Within revPBE, the (010) face of ordered Hf₀.₅Zr₀.₅N (C2/m, No. 12) (t_film = 6.5 Å) is found to have a vacuum work function of 2.60 eV.
The (110) face of ordered Si₁.₅Ge₀.₅C (C222₁, No. 20) (t_film = 9.1 Å) was studied in PBE, where its average distance from each atom to its closest neighbor equals 2.022 Å, its film thickness t from the outermost nuclear positions equals 8.884 Å and its shortest interatomic distance equals 1.884 Å.
Within SevenNet-l3i5 (machine-learned potential), the (110) surface of Sn7S2Se5 (C2/m) (8.1 Å film) is found to have a surface formation energy of 0.20 J/m2.
Within optB88-vdW, the (112̄0) face of ordered Sn₀.₂₅Si₀.₂₅Ge₀.₅ (P3m1, No. 156) (hydrogen-terminated film, 4.1 Å thick) is found to have an ionization potential of 5.59 eV.